Simulation summary

Within r2SCAN-D4//ωB97X-D3(BJ), the dissociative (e,2e) reaction of gas-phase CF3CF2CH3 leading to neutral CF3CF2CH2 and the H⁺ ion (parent molecule: 1,1,1,2,2-pentafluoropropane) is found to have a reaction threshold energy from thermochemistry at 0 K of 17.85 eV.